Computed values

Crystal  Symmetry  System  Theory  Remark  Result  experiment
AuCuIn2O4  P-6m2  -  HSE  -  theoretical band gap Eg 1.32 eV  -
SrZrO3  R3c, no. 161  -  MS-B86bl  -  ΔEf -3.22 eV atom⁻¹  SrZrO3 (Pnma): formation enthalpy -3.6634 eV/atom (298 K)
GaPOS3  P1, no. 1  +2.4% strain along [001], no Poisson relaxation  vdW-DF  -  ΔE vs. the undeformed cell 1.592 meV/atom; uniaxial normal stress (compression negative) 0.948 GPa  -
BaPt  R-3m  -  GGA-PBEsol  without LO-TO splitting  highest optical phonon frequency at Γ 152 cm⁻¹  -
YTa2Si2C  P4/mmm  -  GGA-PBEsol  -  cell volume per atom 16.5 Å³ per atom  -
Rh10SnPb  C2/m  +1% uniaxial strain along [100]  GGA-PBEsol  without LO-TO splitting  highest optical phonon frequency at Γ 230 cm⁻¹  -
InGa3Al2N6  P-4m2, no. 115  -  GGA-PBEsol  -  minimum optical phonon frequency ω_min at the Γ point (imaginary modes negative) 93.21 cm⁻¹; mean clamped-ion dielectric constant 5.916; directionally averaged lattice thermal conductivity κL at room temperature 68.68 W/(m K); lattice thermal conductivity perpendicular to the c axis at room temperature 85.03 W/(m K); lattice thermal conductivity κL along c at room temperature 35.98 W/(m K); isotopically pure lattice thermal conductivity κ_pure at room temperature, averaged over x, y and z 72.48 W/(m K)  -
MgPb3Sn2Te6  C2/m  at 2 GPa  HSE  -  cell volume per atom 31.0 Å³ per atom  -
AuAlSeTe  I2_12_12_1, no. 24  -  PET-MAD-S 1.6 (machine-learned potential)  without LO-TO splitting  highest optical phonon frequency at Γ 355 cm⁻¹  -
NbTaW2Mo4  P4/mmm  -  PET-MAD-S 1.6 (machine-learned potential)  -  stiffness matrix element C44 94.61 GPa; Poisson's ratio (Voigt–Reuss–Hill average) 0.280; vL (polycrystal) 4.927 km/s; shear sound speed (polycrystalline) 2.724 km/s; elastic-constant Debye temperature TD 356.4 K  -
Ge2SSe3  Cm, no. 8  biaxially strained by -3.6% in the (001) plane  HSE06+D3(BJ)  -  cell volume per atom 25.2 Å³ per atom  -
LaAuSn  P6_3mc, no. 186  biaxially strained by -2% in the (0001) plane  vdW-DF  doubtful: the average over energy may be far from the value at the Fermi level itself, and can even change the other way  DOS within ~0.2 eV of EF 0.328 states/eV per atom  -
Ti3Au2Ga  P4/mmm, no. 123  -  HSE  -  theoretical band gap Eg 0.00 eV  -
MgHg3S4  P-43m, no. 215  -  GGA-PBEsol  -  compression modulus 59 GPa  -
ScZrBi  P4/nmm  -  r²SCAN  -  cell volume per atom 24.4 Å³ per atom  -
Rb2ThSnS4  P2/m, no. 10  -  HSE  -  theoretical lowest direct band-gap energy E_dir 2.315 eV  -